{"compound": "alpha-aluminium oxide", "system": "Cr_Al center, charge +1, spin 1, about C1 symmetry, nucleus: O with 1 Cr at 1.87 Å and 3 Al at 1.88 to 2.01 Å, 1.87 Å from the atom with the most spin", "method": "DFT-HSE06", "¹⁷O principal hyperfine coupling constant (smallest in magnitude) [MHz]": 2.24, "¹⁷O A-tensor eigenvalue of intermediate magnitude [MHz]": -2.38, "oxygen-17 hyperfine interaction tensor eigenvalue farthest from zero [MHz]": 7.30, "core spin-polarisation contribution to A_iso(¹⁷O) [MHz]": 0.61}
{"compound": "baddeleyite-type hafnium dioxide", "system": "V_O–Nb_Hf center, charge +2, spin 1/2, on the O site with 3 Hf at a mean 2.08 Å, about C1 symmetry, nucleus: O with 3 Hf at 2.17 to 2.24 Å and 1 Nb at 2.18 Å, 2.18 Å from the atom with the most spin", "method": "DFT-HSE06", "¹⁷O principal hyperfine coupling constant (smallest in magnitude) [MHz]": -4.46, "¹⁷O A-tensor eigenvalue of intermediate magnitude [MHz]": -4.53, "oxygen-17 hyperfine interaction tensor eigenvalue farthest from zero [MHz]": -11.4, "core spin-polarisation contribution to A_iso(¹⁷O) [MHz]": 1.23}